ZrNiIr (Imma), (011) surface, no spin by DFT-r2SCAN → surface energy 2.23 J/m2
monoclinic ThNiGe3(11-2) (No. 10), no spin by DFT-r2SCAN → surface energy 0.95 J/m2
In5As3Se3 (Cm) by r2SCAN+rVV10 → crystallographic density Dx 5.46 g cm⁻³, E_compound − E_competing phases 6 meV per atom, cohesive energy Ec 3.27 eV per atom
trigonal CaMgZnAs2 (No. 156) by DFT-r2SCAN → crystallographic density Dx 4.23 g cm⁻³, cohesive energy Ec 3.18 eV per atom